| Compound | Space group | Case | Method | Remark | Computed band gap [eV] |
|---|---|---|---|---|---|
| hexagonal Mo1 S4 Ta1 | P-6m2, No. 187 | - | vdW-DF-cx | - | 0.00 |
| S2 Sn1 | - | 2D sheet | PBEsol | - | 1.49 |
| trigonal S3 Te1 Ti1 W1 | P3m1, No. 156 | - | r2SCAN+rVV10 | - | 0.00 |
| cubic Mn1 Zn4 | Im-3m, No. 229 | +1% uniaxial strain along [001] | PBEsol | not the ground state | 0.00 |